| Compound | Symmetry | Case | Method | Density of states within about 0.2 eV of the Fermi level [states/eV per atom] |
|---|---|---|---|---|
| (10-11) tin triphosphide surface | R-3m, rhombohedral | 5.4 Å thick film | PBEsol | 0.267 |